At the r2SCAN level, Sc₂CN [P4/mmm] (remark: doubtful: it includes the strain energy of another functional's geometry) shows an alloy formation enthalpy from the Fm3̄m parent compounds ScN and ScC of 40.9 meV atom⁻¹.